Calculated properties

HfZrSi2O8 in I-4m2 was studied in GGA-PBE, where its a equals 6.661 Å, its c lattice constant equals 6.019 Å, its ρ_calc equals 5.644 g/cm3 and its average nearest-neighbor distance equals 1.723 Å.
Experiment gives MnTe (α, NiAs type, P63/mmc) at ambient pressure a = 4.143 Å (293 K) and a density of 6.14 g/cm³ (from older lattice constants, X-ray lattice constants). MnTe in P63/mmc (at 2 GPa) was studied in GGA-PBEsol, where its a equals 3.926 Å, its c lattice constant equals 6.131 Å, its ρ_calc equals 7.408 g/cm3, its average nearest-neighbor distance equals 2.736 Å, its d_min(Mn–first shell) equals 2.736 Å and its distance from Mn to its farthest first-shell neighbor equals 3.065 Å.